Relaxed structures from a DFT study of N in place of O at the 180° domain wall on (010) in polar orthorhombic (Pca21) ZrO2

They can include metastable forms and reference structures, such as a clean host or a free molecule. Learned potentials proposed many of the starting structures, and made any amorphous part.

The defect with the wall at one place (NO175Zr88, charge -1), relaxed in r2SCAN+rVV10:
264
Lattice="5.0826 5.2714 0 -5.0826 5.2714 0 0.0003 -0.0006 55.8337" pbc="T T T"
O -1.294 1.572 0.064
O -3.835 6.344 0.064
O 1.247 6.345 0.064
O -1.294 6.843 0.065
Zr 0.019 2.653 1.259
Zr -2.524 5.261 1.259
Zr 2.558 5.261 1.259
Zr 0.019 7.925 1.259
O 1.288 1.64 2.529
O -1.265 3.671 2.531
O -3.806 4.241 2.532
O 1.277 4.241 2.532
O -1.253 6.272 2.529
O 3.83 6.272 2.529
O 1.288 6.911 2.529
O -1.265 8.942 2.531
Zr -2.54 2.654 3.816
Zr 2.543 2.654 3.816
Zr -0.001 5.255 3.816
Zr -0.001 10.526 3.816
O -1.226 1.566 4.999
O -3.767 6.34 4.998
O 1.315 6.34 4.998
O -1.226 6.838 4.999
O 1.38 3.745 5.144
O -1.161 4.161 5.143
O 3.921 4.161 5.143
O 1.38 9.016 5.144
Zr 0.097 2.525 6.298
Zr -2.445 5.381 6.298
Zr 2.638 5.381 6.298
Zr 0.097 7.796 6.298
O -0.708 0.747 7.32
O -0.708 6.018 7.32
O -3.25 7.157 7.32
O 1.833 7.157 7.32
O -0.768 3.402 7.903
O -3.31 4.502 7.903
O 1.773 4.502 7.903
O -0.769 8.674 7.903
Zr -2.506 2.778 8.981
Zr 2.576 2.778 8.981
Zr 0.035 5.126 8.98
Zr 0.035 10.397 8.98
O -1.208 1.439 9.976
O -3.749 6.464 9.976
O 1.333 6.464 9.976
O -1.208 6.711 9.976
O 1.319 3.839 10.326
O -1.223 4.064 10.326
O 3.86 4.064 10.326
O 1.319 9.111 10.326
Zr 0.051 2.477 11.357
Zr -2.49 5.426 11.358
Zr 2.592 5.426 11.358
Zr 0.051 7.749 11.357
O -0.662 0.699 12.339
O -0.662 5.97 12.339
O -3.204 7.204 12.339
O 1.879 7.204 12.339
O -0.68 3.344 13.03
O -3.221 4.558 13.03
O 1.861 4.558 13.03
O -0.68 8.616 13.029
Zr -2.502 2.791 14.06
Zr 2.58 2.791 14.059
Zr 0.038 5.112 14.059
Zr 0.039 10.383 14.059
O -1.213 1.42 15.027
O -3.755 6.482 15.026
O 1.328 6.482 15.027
O -1.213 6.691 15.026
O 1.31 3.851 15.403
O -1.231 4.051 15.403
O 3.852 4.051 15.403
O 1.31 9.122 15.403
Zr 0.042 2.473 16.425
Zr -2.5 5.429 16.425
Zr 2.583 5.428 16.424
Zr 0.041 7.745 16.424
O -0.668 0.699 17.399
O -0.667 5.97 17.399
O -3.207 7.205 17.398
O 1.872 7.203 17.4
O -0.68 3.343 18.093
O -3.222 4.559 18.09
O 1.861 4.56 18.092
O -0.681 8.614 18.091
Zr -2.502 2.786 19.126
Zr 2.582 2.787 19.128
Zr 0.04 5.116 19.127
Zr 0.037 10.385 19.127
O -1.212 1.431 20.102
O -3.754 6.472 20.097
O 1.331 6.47 20.107
O -1.209 6.702 20.102
O 1.304 3.836 20.456
O -1.236 4.067 20.457
O 3.845 4.069 20.456
O 1.304 9.104 20.452
Zr 0.029 2.49 21.499
Zr -2.513 5.415 21.501
Zr 2.568 5.414 21.511
Zr 0.035 7.757 21.508
O 1.797 1.889 22.502
O -0.752 6.015 22.52
O 4.334 6.02 22.517
O 1.795 7.157 22.53
O -0.733 3.374 23.123
O -3.286 4.513 23.107
O 1.799 4.522 23.124
O -0.746 8.655 23.111
Zr 2.6 2.743 24.183
Zr -2.459 2.753 24.208
Zr 0.051 5.158 24.202
Zr 0.065 10.423 24.179
O -3.68 6.381 25.225
O -1.156 1.503 25.31
O 1.383 6.384 25.299
O -1.146 6.809 25.269
O 1.26 3.715 25.447
O -1.304 4.212 25.424
O 3.801 4.186 25.436
O 1.25 8.989 25.439
Zr 0.019 2.584 26.699
Zr -2.616 5.306 26.692
Zr 2.521 5.277 26.654
Zr -0.022 7.868 26.663
N 1.269 1.495 27.919
O -1.267 3.644 27.932
O -3.814 4.146 27.92
O 1.269 4.232 27.921
O -1.215 6.299 27.881
O 1.27 6.824 27.92
O -1.278 8.915 27.908
O 3.754 6.299 27.959
Zr -5.01 5.309 29.149
Zr -2.568 7.857 29.142
Zr 0.018 5.28 29.188
Zr 2.556 7.87 29.178
O 1.277 3.72 30.394
O -1.264 4.191 30.403
O 3.841 4.217 30.415
O 1.287 8.995 30.401
O 1.157 6.39 30.539
O -1.387 6.78 30.53
O -1.397 1.543 30.572
O -3.946 6.387 30.613
Zr 2.487 5.164 31.641
Zr -0.087 8.03 31.634
Zr -0.063 2.749 31.658
Zr -2.609 5.158 31.662
O -1.8 3.39 32.729
O -4.342 4.522 32.733
O 0.738 4.531 32.715
O -1.812 8.653 32.717
O 0.741 1.898 33.339
O -1.795 6.028 33.322
O 3.29 6.022 33.321
O 0.743 7.165 33.309
Zr -0.03 0.151 34.34
Zr -0.029 5.422 34.331
Zr -2.573 7.769 34.343
Zr 2.504 7.765 34.334
O 1.234 3.845 35.384
O -1.307 4.077 35.383
O 3.774 4.075 35.383
O 1.235 9.113 35.388
O -1.334 1.439 35.738
O -3.872 6.481 35.743
O 1.208 6.479 35.732
O -1.331 6.71 35.738
Zr -0.043 2.796 36.713
Zr -2.58 5.122 36.714
Zr 2.499 5.125 36.714
Zr -0.042 8.066 36.715
O -1.864 3.351 37.748
O 3.218 3.351 37.746
O -4.406 4.569 37.748
O 0.676 4.57 37.746
O 0.664 1.943 38.442
O -1.875 5.979 38.442
O 3.207 5.978 38.442
O 0.668 7.212 38.44
Zr -0.042 0.167 39.416
Zr -0.042 5.438 39.417
Zr -2.584 7.753 39.416
Zr 2.5 7.753 39.418
O 1.23 3.862 40.434
O -1.311 4.059 40.434
O 3.771 4.059 40.434
O 1.23 9.133 40.434
O -1.328 1.426 40.815
O -3.869 6.494 40.814
O 1.214 6.494 40.814
O -1.328 6.698 40.814
Zr -0.04 2.802 41.78
Zr -2.581 5.119 41.78
Zr 2.502 5.119 41.78
Zr -0.04 8.073 41.78
O -1.874 3.346 42.801
O 3.208 3.346 42.801
O 0.667 4.575 42.801
O 0.667 9.846 42.801
O 0.657 1.946 43.506
O -1.884 5.974 43.506
O 3.198 5.974 43.507
O 0.657 7.218 43.506
Zr -0.043 0.168 44.485
Zr -0.043 5.44 44.484
Zr -2.584 7.752 44.484
Zr 2.498 7.752 44.484
O 1.228 3.862 45.493
O -1.313 4.058 45.493
O 3.769 4.058 45.493
O 1.228 9.133 45.493
O -1.324 1.426 45.873
O -3.866 6.494 45.873
O 1.217 6.494 45.873
O -1.324 6.697 45.873
Zr -0.038 2.801 46.847
Zr -2.579 5.119 46.847
Zr 2.504 5.119 46.847
Zr -0.038 8.072 46.847
O -1.864 3.35 47.866
O 3.219 3.35 47.866
O -4.405 4.57 47.866
O 0.678 4.569 47.866
O 0.666 1.941 48.559
O -1.875 5.979 48.559
O 3.208 5.979 48.559
O 0.666 7.212 48.559
Zr -0.045 0.162 49.549
Zr -0.045 5.434 49.55
Zr -2.586 7.757 49.549
Zr 2.496 7.757 49.549
O 1.225 3.847 50.57
O -1.316 4.072 50.57
O 3.766 4.072 50.57
O 1.225 9.118 50.57
O -1.323 1.445 50.921
O -3.865 6.473 50.921
O 1.218 6.473 50.921
O -1.323 6.716 50.921
Zr -0.028 2.785 51.926
Zr -2.57 5.133 51.926
Zr 2.513 5.133 51.926
Zr -0.028 8.056 51.926
O -1.77 3.405 52.991
O -4.312 4.512 52.991
O 0.771 4.512 52.992
O -1.771 8.677 52.991
O 0.721 1.893 53.578
O -1.82 6.025 53.577
O 3.263 6.025 53.577
O 0.721 7.164 53.578
Zr -0.084 0.114 54.61
Zr -0.084 5.386 54.61
Zr -2.624 7.802 54.61
Zr 2.459 7.802 54.61
O 1.166 3.748 55.751
O -1.375 4.167 55.751
O 3.708 4.167 55.751
O 1.166 9.019 55.751

The defect with the wall at one place (NO175Zr88, charge -1), relaxed in r2SCAN+rVV10:
264
Lattice="5.0826 5.2714 0 -5.0826 5.2714 0 0.0003 -0.0006 55.8337" pbc="T T T"
O -1.322 1.572 0.07
O -3.863 6.346 0.069
O 1.219 6.346 0.069
O -1.322 6.843 0.07
Zr -0.009 2.656 1.26
Zr -2.552 5.26 1.26
Zr 2.531 5.26 1.26
Zr -0.009 7.927 1.26
O 1.254 1.641 2.535
O -1.291 3.672 2.536
O -3.833 4.242 2.536
O 1.25 4.242 2.536
O -1.288 6.273 2.536
O 3.795 6.273 2.536
O 1.254 6.913 2.535
O -1.291 8.944 2.536
Zr 2.512 2.655 3.816
Zr -0.03 5.257 3.816
Zr 5.052 5.257 3.816
Zr 2.512 7.926 3.816
O -1.258 1.569 5.003
O -3.799 6.343 5.002
O 1.284 6.343 5.002
O -1.258 6.84 5.003
O 1.354 3.747 5.148
O -1.188 4.164 5.148
O 3.895 4.164 5.148
O 1.354 9.018 5.148
Zr 0.068 2.527 6.298
Zr -2.474 5.383 6.298
Zr 2.608 5.383 6.298
Zr 0.068 7.799 6.298
O 1.803 1.888 7.323
O -0.738 6.021 7.323
O 4.345 6.021 7.323
O 1.803 7.16 7.323
O -0.795 3.404 7.907
O -3.337 4.505 7.907
O 1.746 4.505 7.907
O -0.796 8.675 7.907
Zr -2.534 2.781 8.981
Zr 2.548 2.78 8.981
Zr 0.007 5.128 8.98
Zr 0.007 10.4 8.98
O -1.238 1.441 9.979
O -3.779 6.467 9.979
O 1.304 6.467 9.979
O -1.238 6.712 9.979
O 1.292 3.842 10.329
O -1.249 4.066 10.329
O 3.833 4.066 10.329
O 1.292 9.113 10.329
Zr 0.023 2.48 11.356
Zr -2.519 5.428 11.357
Zr 2.564 5.428 11.357
Zr 0.023 7.751 11.357
O 1.851 1.935 12.341
O -0.69 5.973 12.341
O 4.393 5.973 12.341
O 1.851 7.206 12.341
O -0.706 3.345 13.032
O -3.247 4.562 13.032
O 1.836 4.562 13.032
O -0.706 8.617 13.032
Zr -2.529 2.793 14.058
Zr 2.553 2.793 14.058
Zr 0.012 5.113 14.058
Zr 0.012 10.385 14.058
O -1.241 1.421 15.028
O -3.783 6.485 15.028
O 1.3 6.485 15.028
O -1.241 6.692 15.027
O 1.284 3.853 15.405
O -1.257 4.053 15.405
O 3.826 4.053 15.405
O 1.284 9.124 15.405
Zr 0.016 2.475 16.422
Zr -2.526 5.431 16.422
Zr 2.556 5.431 16.422
Zr 0.015 7.746 16.421
O 1.851 1.936 17.398
O -0.692 5.97 17.398
O 4.39 5.971 17.399
O 1.847 7.205 17.4
O -0.703 3.343 18.094
O -3.244 4.561 18.092
O 1.839 4.562 18.094
O -0.704 8.614 18.093
Zr -2.526 2.788 19.123
Zr 2.557 2.789 19.125
Zr 0.015 5.116 19.124
Zr 0.012 10.385 19.124
O -1.238 1.429 20.1
O -3.779 6.474 20.094
O 1.306 6.473 20.104
O -1.234 6.7 20.1
O 1.281 3.839 20.457
O -1.259 4.065 20.458
O 3.823 4.066 20.459
O 1.281 9.107 20.453
Zr 0.007 2.487 21.492
Zr -2.535 5.417 21.496
Zr 2.546 5.417 21.505
Zr 0.013 7.755 21.502
O 1.786 1.897 22.492
O -0.764 6.008 22.513
O 4.321 6.013 22.51
O 1.784 7.163 22.52
O -0.745 3.368 23.126
O -3.297 4.518 23.111
O 1.788 4.528 23.128
O -0.757 8.648 23.117
Zr 2.577 2.747 24.179
Zr -2.481 2.755 24.202
Zr 0.027 5.148 24.197
Zr 0.039 10.414 24.176
O -3.707 6.392 25.207
O -1.182 1.489 25.299
O 1.358 6.393 25.281
O -1.175 6.794 25.263
O -1.314 4.191 25.436
O 3.788 4.169 25.45
O 1.236 9 25.443
O 1.246 3.726 25.452
Zr 2.509 5.295 26.635
Zr 0.013 2.561 26.689
Zr -2.621 5.33 26.667
Zr -0.026 7.851 26.652
O -1.196 6.276 27.847
N 1.282 1.492 27.889
O -3.749 4.138 27.942
O 1.333 4.22 27.949
O 3.773 6.282 27.926
O 1.289 6.822 27.879
O -1.197 3.631 27.983
O -1.207 8.908 27.956
Zr -5.008 5.266 29.126
Zr -2.572 7.863 29.125
Zr 0.018 5.242 29.171
Zr 2.555 7.872 29.163
O -1.295 6.846 30.449
O -1.309 1.603 30.502
O 1.312 3.663 30.453
O -1.223 4.233 30.477
O 3.891 4.255 30.491
O -3.86 6.303 30.536
O 1.251 6.306 30.459
O 1.326 8.933 30.46
Zr 0.004 2.659 31.693
Zr -2.539 5.236 31.698
Zr 2.564 5.245 31.672
Zr -0.025 7.939 31.665
O 1.216 4.283 32.943
O -1.325 3.637 32.963
O -3.867 4.28 32.962
O -1.326 8.906 32.961
O 1.15 1.639 33.097
O -1.383 6.288 33.058
O 3.696 6.281 33.077
O 1.15 6.913 33.057
Zr 0.002 5.31 34.234
Zr 2.528 7.875 34.24
Zr 0 0.045 34.252
Zr -2.541 7.882 34.253
O 1.249 3.73 35.453
O -1.29 4.198 35.457
O 3.79 4.197 35.461
O 1.249 8.999 35.46
O -1.421 1.535 35.65
O 1.124 6.389 35.638
O -1.418 6.805 35.647
O -3.962 6.389 35.663
Zr -0.09 2.76 36.72
Zr -2.627 5.161 36.722
Zr 2.451 5.167 36.721
Zr -0.09 8.031 36.723
O -1.831 3.39 37.788
O 3.249 3.39 37.787
O 0.709 4.534 37.785
O 0.711 9.802 37.791
O 0.717 1.901 38.398
O -1.82 6.025 38.394
O 3.262 6.023 38.395
O 0.723 7.168 38.392
Zr -0.05 0.155 39.409
Zr -0.051 5.425 39.41
Zr -2.593 7.768 39.409
Zr 2.491 7.768 39.41
O 1.214 3.847 40.45
O -1.327 4.076 40.45
O 3.756 4.076 40.45
O 1.215 9.117 40.451
O -1.348 1.439 40.807
O -3.889 6.483 40.807
O 1.193 6.483 40.805
O -1.348 6.71 40.805
Zr -0.059 2.797 41.785
Zr -2.6 5.124 41.785
Zr 2.482 5.124 41.785
Zr -0.059 8.069 41.785
O -1.882 3.351 42.813
O 3.2 3.351 42.813
O 0.659 4.571 42.813
O 0.659 9.842 42.813
O 0.65 1.942 43.507
O -1.891 5.979 43.507
O 3.191 5.979 43.507
O 0.65 7.213 43.507
Zr -0.058 0.167 44.487
Zr -0.058 5.438 44.487
Zr -2.599 7.754 44.487
Zr 2.483 7.754 44.487
O 1.213 3.86 45.501
O -1.328 4.06 45.501
O 3.754 4.06 45.501
O 1.213 9.131 45.501
O -1.342 1.428 45.879
O -3.883 6.492 45.878
O 1.199 6.492 45.878
O -1.342 6.699 45.878
Zr -0.055 2.8 46.851
Zr -2.596 5.12 46.851
Zr 2.486 5.12 46.851
Zr -0.055 8.072 46.851
O -1.879 3.351 47.874
O 3.203 3.351 47.874
O 0.662 4.569 47.874
O 0.662 9.84 47.874
O 0.648 1.94 48.565
O -1.893 5.979 48.565
O 3.19 5.979 48.565
O 0.648 7.212 48.565
Zr -0.065 0.162 49.552
Zr -0.065 5.434 49.552
Zr -2.606 7.757 49.552
Zr 2.477 7.757 49.552
O 1.206 3.847 50.576
O -1.335 4.072 50.577
O 3.748 4.072 50.576
O 1.206 9.118 50.576
O -1.345 1.446 50.927
O -3.886 6.473 50.927
O 1.197 6.473 50.927
O -1.345 6.717 50.927
Zr -0.049 2.785 51.929
Zr -2.59 5.133 51.928
Zr 2.493 5.133 51.928
Zr -0.049 8.057 51.929
O -1.789 3.407 52.999
O -4.33 4.511 52.999
O 0.752 4.511 52.999
O -1.789 8.679 52.999
O 0.698 1.893 53.583
O -1.843 6.025 53.583
O 3.239 6.025 53.583
O 0.698 7.164 53.583
Zr -0.108 0.115 54.611
Zr 2.434 2.531 54.611
Zr -0.108 5.386 54.611
Zr 2.434 7.802 54.611
O 1.145 3.749 55.758
O -1.397 4.167 55.757
O 3.686 4.167 55.757
O 1.145 9.021 55.758

The defect with the wall at one place (NO175Zr88, charge -1), relaxed in r2SCAN+rVV10:
264
Lattice="5.0826 5.2714 0 -5.0826 5.2714 0 0.0003 -0.0006 55.8337" pbc="T T T"
O -1.329 1.568 0.071
O -3.87 6.341 0.071
O 1.212 6.341 0.071
O -1.329 6.84 0.072
Zr -0.02 2.653 1.265
Zr -2.561 5.257 1.265
Zr 2.521 5.257 1.265
Zr -0.02 7.924 1.265
O 1.244 1.639 2.537
O -1.304 3.669 2.54
O -3.846 4.241 2.54
O 1.237 4.241 2.54
O -1.297 6.27 2.538
O 3.785 6.27 2.537
O 1.244 6.91 2.537
O -1.305 8.94 2.54
Zr 2.496 2.655 3.822
Zr -0.046 5.254 3.821
Zr 5.037 5.254 3.821
Zr 2.496 7.926 3.821
O -1.276 1.567 5.006
O -3.817 6.342 5.006
O 1.265 6.342 5.006
O -1.276 6.838 5.006
O 1.333 3.746 5.151
O -1.209 4.163 5.151
O 3.874 4.163 5.151
O 1.333 9.017 5.151
Zr 0.046 2.527 6.303
Zr -2.495 5.381 6.303
Zr 2.587 5.381 6.303
Zr 0.046 7.799 6.303
O 1.78 1.887 7.327
O -0.761 6.021 7.327
O 4.321 6.021 7.327
O 1.78 7.159 7.327
O -0.823 3.404 7.91
O -3.365 4.504 7.91
O 1.718 4.504 7.91
O -0.823 8.675 7.91
Zr -2.563 2.781 8.986
Zr 2.52 2.781 8.986
Zr -0.021 5.127 8.986
Zr -0.021 10.399 8.986
O -1.267 1.44 9.982
O -3.808 6.467 9.982
O 1.275 6.467 9.982
O -1.267 6.712 9.982
O 1.261 3.841 10.333
O -1.28 4.066 10.333
O 3.803 4.066 10.333
O 1.261 9.113 10.333
Zr -0.009 2.48 11.362
Zr -2.55 5.428 11.362
Zr 2.533 5.428 11.362
Zr -0.009 7.751 11.362
O 1.819 1.935 12.344
O -0.722 5.972 12.344
O 4.361 5.973 12.344
O 1.819 7.207 12.344
O -0.742 3.345 13.037
O -3.283 4.562 13.037
O 1.8 4.562 13.037
O -0.742 8.616 13.037
Zr -2.568 2.795 14.064
Zr 2.514 2.795 14.064
Zr -0.027 5.112 14.064
Zr -0.027 10.384 14.064
O -1.281 1.42 15.03
O -3.822 6.487 15.03
O 1.26 6.487 15.03
O -1.281 6.691 15.029
O 1.244 3.856 15.411
O -1.297 4.051 15.411
O 3.785 4.051 15.411
O 1.244 9.127 15.411
Zr -0.025 2.473 16.427
Zr -2.567 5.433 16.427
Zr 2.516 5.433 16.427
Zr -0.026 7.745 16.426
O 1.818 1.942 17.395
O -0.725 5.965 17.394
O 4.358 5.965 17.395
O 1.815 7.212 17.396
O -0.743 3.339 18.103
O -3.286 4.567 18.102
O 1.799 4.568 18.104
O -0.744 8.61 18.103
Zr -2.582 2.796 19.13
Zr 2.502 2.796 19.133
Zr -0.04 5.111 19.131
Zr -0.042 10.379 19.131
O -1.295 1.415 20.083
O -3.835 6.488 20.081
O 1.248 6.491 20.087
O -1.292 6.687 20.084
O 1.226 3.861 20.471
O -1.315 4.047 20.469
O 3.768 4.046 20.474
O 1.226 9.129 20.471
Zr -0.039 2.471 21.485
Zr -2.583 5.433 21.492
Zr 2.501 5.438 21.494
Zr -0.037 7.74 21.496
O 1.815 1.949 22.436
O -0.736 5.958 22.447
O 4.353 5.958 22.444
O 1.81 7.215 22.457
O -0.756 3.332 23.158
O -3.303 4.562 23.163
O 1.787 4.57 23.168
O -0.762 8.601 23.171
Zr -2.591 2.807 24.213
Zr 2.471 2.796 24.192
Zr -0.069 5.101 24.198
Zr -0.069 10.373 24.191
O -1.325 1.383 25.148
O -3.868 6.502 25.084
O 1.212 6.516 25.145
O -1.318 6.676 25.136
O 1.206 3.885 25.53
O -1.329 4.04 25.517
O 3.744 4.032 25.55
O 1.199 9.146 25.549
Zr 2.462 5.441 26.528
Zr -0.076 7.744 26.536
Zr -0.014 2.444 26.573
Zr -2.611 5.48 26.551
N 1.774 1.914 27.528
O -0.708 5.949 27.51
O 4.267 5.958 27.546
O 1.774 7.214 27.521
O -0.761 3.343 28.251
O -3.28 4.542 28.259
O 1.802 4.604 28.258
O -0.705 8.604 28.265
Zr -2.573 2.789 29.217
Zr 2.505 2.776 29.177
Zr -0.028 5.108 29.227
Zr -0.005 10.399 29.215
O -1.294 1.433 30.26
O -3.844 6.465 30.302
O 1.243 6.486 30.254
O -1.296 6.686 30.25
O 1.259 3.839 30.613
O -1.278 4.067 30.62
O 3.834 4.099 30.628
O 1.276 9.099 30.622
Zr -0.028 2.491 31.591
Zr -2.568 5.414 31.597
Zr 2.513 5.416 31.58
Zr -0.039 7.768 31.578
O 1.693 1.858 32.711
O -0.845 6.057 32.695
O 4.226 6.062 32.709
O 1.691 7.133 32.691
O -0.754 3.395 33.27
O -3.293 4.522 33.276
O 1.79 4.523 33.266
O -0.75 8.663 33.27
Zr -2.484 2.742 34.262
Zr 2.603 2.75 34.268
Zr 0.06 5.166 34.265
Zr 0.058 10.439 34.268
O -1.219 1.528 35.459
O -3.761 6.385 35.461
O 1.325 6.384 35.454
O -1.217 6.798 35.456
O 1.302 3.71 35.595
O -1.237 4.204 35.597
O 3.844 4.205 35.598
O 1.304 8.977 35.597
Zr -0.016 2.611 36.746
Zr -2.558 5.298 36.745
Zr 2.524 5.302 36.747
Zr -0.016 7.882 36.746
O 1.245 1.608 38.068
O -1.221 3.632 38.078
O -3.763 4.277 38.078
O 1.32 4.278 38.077
O -1.296 6.302 38.065
O 3.787 6.303 38.067
O 1.247 6.878 38.063
O -1.221 8.903 38.078
Zr -2.527 2.629 39.304
Zr -5.069 5.281 39.304
Zr 0.013 5.28 39.303
Zr -2.527 7.9 39.304
O 1.253 3.702 40.533
O -1.288 4.207 40.533
O 3.795 4.207 40.533
O 1.253 8.973 40.533
O -1.412 1.536 40.685
O -3.954 6.372 40.686
O 1.129 6.372 40.684
O -1.412 6.807 40.685
Zr -0.092 2.744 41.792
Zr -2.634 5.165 41.793
Zr 2.449 5.165 41.792
Zr -0.093 8.015 41.792
O -1.82 3.39 42.855
O 3.262 3.39 42.854
O 0.721 4.519 42.854
O 0.721 9.79 42.855
O 0.746 1.877 43.44
O -1.796 6.031 43.44
O 3.287 6.031 43.44
O 0.746 7.149 43.439
Zr -0.046 0.143 44.476
Zr -0.046 5.415 44.476
Zr -2.588 7.765 44.476
Zr 2.495 7.765 44.476
O 1.212 3.833 45.513
O -1.329 4.076 45.513
O 3.754 4.076 45.513
O 1.212 9.104 45.513
O -1.343 1.437 45.859
O -3.885 6.472 45.859
O 1.198 6.472 45.859
O -1.343 6.708 45.859
Zr -0.058 2.788 46.856
Zr -2.599 5.12 46.856
Zr 2.484 5.12 46.856
Zr -0.058 8.06 46.856
O -1.869 3.351 47.882
O 3.214 3.351 47.882
O 0.672 4.558 47.882
O 0.672 9.829 47.882
O 0.663 1.927 48.558
O -1.879 5.982 48.558
O 3.204 5.982 48.558
O 0.663 7.198 48.558
Zr -0.063 0.154 49.555
Zr -0.063 5.426 49.555
Zr -2.605 7.755 49.555
Zr 2.478 7.755 49.555
O 1.204 3.838 50.581
O -1.337 4.07 50.581
O 3.745 4.07 50.581
O 1.204 9.11 50.581
O -1.346 1.443 50.927
O -3.887 6.466 50.927
O 1.196 6.466 50.927
O -1.346 6.714 50.927
Zr -0.052 2.78 51.933
Zr -2.593 5.129 51.933
Zr 2.49 5.129 51.933
Zr -0.052 8.051 51.933
O -1.789 3.404 53.004
O -4.331 4.505 53.004
O 0.752 4.505 53.004
O -1.79 8.676 53.004
O 0.697 1.885 53.583
O -1.845 6.024 53.584
O 3.238 6.024 53.584
O 0.697 7.157 53.583
Zr 2.428 2.528 54.616
Zr -0.114 5.38 54.616
Zr 4.969 5.38 54.615
Zr 2.428 7.8 54.616
O 1.136 3.744 55.761
O -1.406 4.165 55.761
O 3.677 4.165 55.761
O 1.136 9.016 55.761
